| Formula | Space group | System | Method | Remark | Result |
|---|---|---|---|---|---|
| otherwise hydrogen-covered silicon (110) face | - | band of the bend of SiH bonded to three Si (4 modes per cell) at the reacting site after the step SiH2Cl2(g) → SiH2Cl* + Cl* (at two bonded surface atoms (bare Si and bare Ge)), 1.3 nm² per periodic cell | rev-vdW-DF2 | the product may have lower forms | harmonic vibrational frequency (intensity-weighted average) 604 1/cm |
| a-HfO₂ surface at a coverage of 6.7 OH/nm² | - | band of the bend of OH bonded to two Hf (mixed with the symmetric Hf-O stretch of OH bonded to two Hf; the 5th highest in wavenumber of 5 such; 2 modes per cell) at the reacting site before the step O-H* + MoO2Cl2 → O-MoO2Cl* + HCl, 1.2 nm² per periodic cell | rev-vdW-DF2 | such values missed their lab check in r2SCAN+rVV10; one small patch, and a learned potential made the glass; less sure, as it couples to atoms that were held | harmonic vibrational frequency (intensity-weighted average) 445 1/cm |
| SiO₂(101) (α-cristobalite, 4.9 single silanols/nm²) | - | band of the bend of OH bonded to Si (mixed with the Si-O stretch of OH bonded to Si; motion of the slab's own bonds; 3 modes per cell) at the reacting site before the step O-H* + Si(nPr)(OMe)3 → O-Si(nPr)(OMe)2* + MeOH, 1.6 nm² per periodic cell | r2SCAN+rVV10 | such values missed their lab check in r2SCAN+rVV10 | harmonic vibrational frequency (intensity-weighted average) 984 1/cm |
| ZnO | - | Al_Zn-Na_Zn pair, charge 0, C1 symmetry, local vibrational mode: the 7th highest of 7, in a phonon gap | r2SCAN | its lab check passed, but had no case like this | harmonic vibrational frequency 307 1/cm |
| 2H-MoS2 | P63/mmc | C on S's site next to Se on S's site, 2H polytype, at the measured lattice, charge 0, C3v symmetry, local vibrational mode: the highest of 3, 2-fold degenerate | RPBE | - | harmonic vibrational frequency 620 1/cm |
| bare Ru(0001) | - | loss peak (mostly the C-H stretch of CH3 bonded to N; the higher in wavenumber of 2 such) in the infrared difference spectrum (after less before, reacting groups only, field normal to the surface, 20 cm-1 line width) of the step SiMe3* → SiMe2* + Me* (earlier: SiMe3(NMe2) dissociates at its bond to NMe2), 1.0 nm² cell | r2SCAN+rVV10 | such values missed their lab check in r2SCAN+rVV10; the product may have lower forms | harmonic frequency 2968 1/cm |
| bare Ge(100), with buckled dimers (p(2×2)) | - | band of the antisymmetric deformation of CH3 bonded to Si (mixed with the umbrella of CH3 bonded to N; 6 modes per cell) at the reacting site after the step SiMe3(NMe2) → SiMe3* + NMe2*, 1.3 nm² cell | r2SCAN+rVV10 | the product may have lower forms | harmonic vibrational frequency (intensity-weighted average) 1438 1/cm; harmonic vibrational frequency upon H-to-D isotopic substitution 1040 1/cm |
| pristine Ir(111) | - | loss peak (mostly the C-H stretch of CH3 bonded to N; the lower in wavenumber of 2 such) in the infrared difference spectrum (after less before, reacting groups only, field normal to the surface, 20 cm-1 line width) of the step SiMe3* → SiMe2* + Me* (earlier: SiMe3(NMe2) dissociates at its bond to NMe2), 1.0 nm² per periodic cell | r2SCAN+rVV10 | such values missed their lab check in r2SCAN+rVV10; the product may have lower forms | harmonic frequency 2828 1/cm |
| bare Mo(110) | - | band of the umbrella of CH3 bonded to C (4 modes per cell) at the reacting site after the step SiH3(NiPr2) → SiH3* + NiPr2*, 1.1 nm² cell | r2SCAN+rVV10 | such values missed their lab check in r2SCAN+rVV10; the product may have lower forms | harmonic vibrational frequency (intensity-weighted average) 1389 1/cm; harmonic vibrational frequency upon H-to-D isotopic substitution 1111 1/cm |
| AlN(101̄0) with 1 ML NH₂ atop surface Al and 1 ML H atop surface N (one per site) | - | band of the rock of CH3 bonded to Si (mixed with the antisymmetric Si-C stretch of CH3 bonded to Si; the 3rd highest in wavenumber of 3 such; one mode per cell) at the reacting site after the step N-H* + SiMe3(NMe2) → N-SiMe3* + HNMe2, 0.9 nm² per periodic cell | PBEsol | the product may have lower forms | harmonic frequency 636 1/cm |
| rhombohedral LaAlO₃ | R3̄c, no. 167 | Ca_La-Hᵢ pair, charge 0, C1 symmetry, local vibrational mode: the highest of 3, mainly a stretch of O-H | PBEsol at r2SCAN's lattice | rough, as the stretch pulls hard on its neighbours | harmonic vibrational frequency 2971 1/cm |
| NH₂/NH-terminated β-Si₃N₄(101̄0) (4.5 NH₂ nm⁻², 4.5 NH nm⁻²) | - | band of the bend of NH bonded to Hf and Si (one mode per cell) at the reacting site after the step N-H* + Hf(NMe2)4 → N-Hf(NMe2)3* + HNMe2, 1.3 nm² per periodic cell | rev-vdW-DF2 | such values missed their lab check in r2SCAN+rVV10; the product may have lower forms | harmonic frequency 990 1/cm |